Calculations on Ge incorporated on the Ga sublattice (GeGa) in zinc-blende gallium(III) antimonide (space group #216) with r²SCAN+rVV10 with HSE06 band edges (remark: this method missed its lab check) yield a most positive stable charge of 1 e and a lowest thermodynamically stable charge state of 0.00 e. Calculations on an O atom (neighbours Ga at 1.87 Å (which has 4 O), Zn at 1.97 Å (4 O), Zn at 2.04 Å (4 O), Zn at 2.16 Å (3 O); 2.62 Å from the defect) at an O vacancy holding two H (charge 0; as two H on metals; the missing O was bonded to 3 In and 1 Zn; nearest metals In at 1.8 Å, Zn at 2.0 Å, In at 2.2 Å, In at 2.6 Å and Ga at 3.5 Å) in amorphous InGaZnO4 with LAK ΔSCF on r²SCAN geometries (remark: not checked against measurements; a learned potential made the glass; includes a lasting rearrangement of the glass) yield an O 1s binding energy relative to the average for oxygen in the defect-free film of 0.55 eV. Calculations on gaseous Ni(CO)4 (name: tetracarbonylnickel) with r²SCAN-D4//ωB97X-D3(BJ) (remark: not checked against measurements; the ion is at best metastable) yield an EA_adiab of 0.49 eV and an anion VDE of 1.26 eV. With LAK + Boltzmann transport with a constant mean free path, we obtain for NbOsTe4 (space group Pmn21) (r2SCAN structure, axes a < b < c) (remark: the same calculation in r2SCAN missed its lab check; without dispersion, so weakly bound layers or chains may lie too far apart; so anisotropic that a polycrystal's value can lie far from the mean) an apparent carrier concentration from the magnitude of the mean Hall coefficient at 295 K of 0.281 ×10²² cm⁻³ and a Hall mobility at 295 K divided by the mean free path in nm of 3.78 cm2/V·s. Calculations on a single W adatom at a close-packed step of Mo(110) with transition-state theory on PBEsol with r²SCAN+rVV10's prefactor (remark: the same calculation in r2SCAN+rVV10 missed its lab check on barriers) yield an intralayer hop rate per path on the terrace, 25 °C of 0.40 s⁻¹, an intralayer hop rate per path on the terrace, 100 °C of 130 s⁻¹, an intralayer hop rate per path on the terrace, 250 °C of 100000 s⁻¹ and an intralayer hop rate per path on the terrace, 400 °C of 4e+06 s⁻¹. With ωB97X-D3(BJ), we obtain for gaseous SrCl⁺ (singlet, cation of: strontium monochloride) a zero-point vibrational energy (ZPVE) of 0.024 eV and a harm. freq. of 384 cm⁻¹. Calculations on the gas-phase dissociative ionization e⁻ + HfCl3(OEt) → HfCl3⁺ + OEt + 2 e⁻ with B2GP-PLYP-D3(BJ)//ωB97X-D3(BJ) (remark: not checked against measurements; a structure keeps a stray imaginary mode) yield a thermochemical reaction threshold ΔE(0 K) of 13.25 eV. With PBE0-D3(BJ), we obtain for the gas-phase reaction LaCl2(NH2) → LaCl2 + NH2 an interatomic distance from lanthanum to the nitrogen atom of the leaving ligand in the reactant of 2.211 Å, a total Wiberg-Mayer bond order to the dissociating ligand of 1.17, a compliance-based force constant of the bond that breaks of 223 N/m, a Σq_Bader over the atoms of the leaving ligand, reactant state of -0.62 e and an electronic dissociation energy to unrelaxed fragments of 422 kJ mol⁻¹. Calculations on the electron-attachment-induced fragmentation of vapor-phase CFClBrI into CFClI⁻ and neutral Br with PBE0-D3(BJ)//ωB97X-D3(BJ) (remark: not checked against measurements) yield a thermochemical reaction threshold ΔE(0 K) of 0.25 eV. Calculations on the reaction Al(dmap)Cl2* → AlCl2* + dmap* on Al-terminated θ-CuAl2(001) (dmap: 1-dimethylamino-2-propoxide) with harmonic transition-state theory on optB88-vdW//rev-vdW-DF2 (remark: the same calculation in rev-vdW-DF2 missed its lab check on barriers) yield a log10(k_f/s⁻¹) at 200 °C of -3.3, a log10(k_f/s⁻¹) at 300 °C of -0.3, a log10(k_f/s⁻¹) at 400 °C of 1.8, a log10(k_rev/s⁻¹) at 300 °C, per site at unit coverages of 1.5 and a log10 of the fraction of gas-phase collisions with the surface that lead to reaction at 300 °C of -1.6. With RPBE on r²SCAN geometries, we obtain for the anti-phase boundary on the (111) plane in Cu3Pd (space group #221) (fault vector 1/2[1-10]) (remark: the same calculation in r2SCAN missed its lab check) a fault energy per unit area of 25.3 mJ/m². With harmonic transition-state theory on optB88-vdW//rev-vdW-DF2, we obtain for protonation of adsorbed acac by H2O2* to form Hacac* and OOH* on Rh(111) (Hacac: acetylacetone (enol), acac: acetylacetonate) (remark: the same calculation in rev-vdW-DF2 missed its lab check on barriers; the path may rise further; only an estimate, as no saddle converged) a common logarithm of the rate constant of the forward reaction in s⁻¹ per site, at 200 °C and unit coverages of 13.0, a common logarithm of the rate constant of the forward reaction in s⁻¹ per site, at 300 °C and unit coverages of 13.1 and a common logarithm of the rate constant of the forward reaction in s⁻¹ per site, at 400 °C and unit coverages of 13.0.